Computed values

wurtzite GaN in P6₃mc, Niᵢ defect, charge +1, spin 1/2, about Cs symmetry, nucleus: N with 4 Ga at 1.94 to 2.07 Å and 1 Ni at 1.98 Å, 1.98 Å from the atom with the most spin, mean of 2 alike by r2SCAN on HSE06 geometries (remark: in a test radical the isotropic part was over 25% off the all-electron value) => isotropic ¹⁴N hyperfine coupling a 8.24 MHz, axial ¹⁴N hyperfine coupling b (A∥ = a + 2b) 2.75 MHz
amorphous SiO₂ surface with an OH density of 4.1 nm⁻², reaction O-H* + Hf(OtBu)4 → O-Hf(OtBu)3* + tBuOH (Hf(OtBu)4 = tetrakis(tert-butoxo)hafnium) at a full inhibitor layer of butylphosphonic acid (bound by BuPO3H2 + OH* → PC4H10O3* + H2O; 3.4 per nm²), supercell area of 1.45 nm² by HSE06-D3(BJ)//r2SCAN+rVV10 (remark: not checked against measurements; crowded by its periodic images; from a constrained structure, not a true saddle; one patch of a glass that a learned potential made; other bonds change too; the slab has a lower form) => activation barrier (from the adsorbed state) 7.51 eV
Ru₂Al₃ in I4/mmm, Clᵢ migration by DFT-r2SCAN (remark: not checked against measurements; reaching this path from the most stable site may cost more) => migration barrier for diffusion in three dimensions (without zero-point energy) 2.93 eV, migration barrier for diffusion in three dimensions (with zero-point energy) 2.92 eV
the aqueous cleavage of the Si-Si bond of Si(OH)3-SiH2OH (a cluster model of silicon) by OH⁻, 3 further explicit waters, etchant at 1 mol/L, associative path by DLPNO-CCSD(T)/CBS//B3LYP-D4 plus ωB97M-V/SMD solvation (remark: this method missed its lab check) => Gibbs energy barrier at 25 °C (largest rise from the reactants or any minimum reached first) 49.7 kJ/mol, log10 of the Eyring rate per bond in s⁻¹ (25 °C, 1 mol/L of etchant) 4.1
Pd₃In in Pm3̄m, r2SCAN lattice parameters and atomic positions by r2SCAN + Boltzmann transport with a constant mean free path (remark: not checked against measurements) => transverse orbital magnetoresistance Δρ/ρ (averaged over three axes, with field times mean free path at 100 T nm) 1.4 %, transverse orbital magnetoresistance Δρ/ρ (averaged over three axes, with field times mean free path at 1000 T nm) 38 %, longitudinal orbital magnetoresistance Δρ/ρ (averaged over three axes, with field times mean free path at 100 T nm) 0.66 %, longitudinal orbital magnetoresistance Δρ/ρ (averaged over three axes, with field times mean free path at 1000 T nm) 13 %
O vacancy in a stack of amorphous HfO2 and amorphous SiO2 between TiN(001) electrodes with 1.7 more O per nm², 2.1 Å from the outermost electrode plane at interface 1 (with a-HfO₂), site bonded to 2 Hf and 1 Ti, 8.6×10¹³ cm⁻² by DFT-PBEsol (remark: one site in one model; the defect moves or rebonds away from this site; only its sign was checked against measurements) => shift of the electron barrier (positive if the effective work function rises) 0.02 eV
(010) slab in vacuum with 5 cation layers cleaved from bulk θ-Al₂O₃ (space group C2/m), pristine surface, indexed using lattice parameters 11.8, 2.9 and 5.6 Å by PBEsol on r2SCAN+rVV10 geometries (remark: not checked against measurements; it may have no barrier to the lower form; only metastable) => surface energy (mean of both faces) 2.15 J/m², energy relative to the bulk α (corundum, R-3c) phase 953.5 meV per cation, magnitude of the difference between its faces' vacuum levels 0.88 eV
clean Mo(110), tricarbonyl(trimethylenemethane)ruthenium adsorbed on a full inhibitor layer of bis(dimethylamino)dimethylsilane (bound by SiMe2(NMe2)2 → SiC6H17N2* + ½ H2; 2.0 per nm²), 1.54 nm² supercell, gas pressure 10 Pa by transition-state theory on r2SCAN+rVV10 (remark: not checked against measurements; it binds more strongly between the inhibitors; with estimated vibrations) => log10 of the equilibrium fractional coverage by the intact molecule, ignoring reactions (250 °C) -9.8